Computed values

| compound | space group | method | remark | ratio of bulk to shear moduli (K/G) | longitudinal elastic wave velocity (v_l) [km s⁻¹] | transverse sound velocity [km s⁻¹] | mean acoustic wave velocity [km s⁻¹] | Debye temp. [K] | minimum lattice thermal conductivity κ_min [W m-1 K-1] |
|---|---|---|---|---|---|---|---|---|---|
| Y6ZnIn | I4/mmm | DFT (r2SCAN) | metallic, and in good metals electrons carry most of the heat | 1.57 | 4.26 | 2.50 | 2.77 | 268 | 0.54 |
| Ca2CrTa2O8 | P-1 | r2SCAN+U | - | 2.31 | 4.92 | 2.58 | 2.88 | 368 | 1.0 |